Simulation summary

compound & system & method & remark & log10 of the ratio of the uptake rate on Ru(0001) to that on Si₃N₄ at 150 °C & log10 of the ratio of the uptake rate on Ru(0001) to that on Si₃N₄ at 250 °C & log10 of the ratio of the uptake rate on Ru(0001) to that on Si₃N₄ at 350 °C \\
\hline
bare Ru(0001) versus amorphous Si3N4 with 4.3 NH2 and 4.3 NH per nm² & initial uptake of bis(ethylcyclopentadienyl)ruthenium after the inhibitor chlorotrimethylsilane (100 Pa; a full layer wherever it stays), precursor at 10 Pa & transition-state theory on r²SCAN+rVV10 (no better than guessing on published processes) & this method missed its lab check on sticking probabilities; first steps on ideal surfaces, not a film's selectivity; one patch of a glass that a learned potential made; the slab has a lower form; this approach missed its lab check on selectivity; uptake on Ru(0001) may be too high; uptake on Si3N4 is rough & 24.2 & 20.6 & 18.1 \\